Simulation summary

1. B1 barium telluride, under biaxial strain of -1% in the (110) plane: PET-OMat-S+D3(BJ) (machine-learned potential) strain energy Es 1.595 meV per atom, average in-plane normal stress (+ tensile, − compressive) -0.602 GPa
2. Mo3WN4 in P-6m2, no. 187: MACE-MPA-0 (machine-learned potential) bulk modulus B0 429 GPa
3. delafossite AgInO2 in R-3m, +1% biaxial strain in the (0001) plane: SCAN strain energy Es 1.188 meV per atom, average in-plane normal stress (+ tensile, − compressive) 2.002 GPa
4. wurtzite cadmium selenide, -3% biaxial strain in (0001), no Poisson relaxation: Stillinger-Weber (force field) strain energy Es 21.44 meV per atom, average in-plane normal stress (+ tensile, − compressive) -4.367 GPa